First-principles data

optB86b-vdW run on monoclinic ordered Hf0.25Zr0.75B (Cm, no. 8) (remark: doubtful: it includes the strain energy of another functional's geometry) finished: formation energy from the elements = -0.73 eV atom⁻¹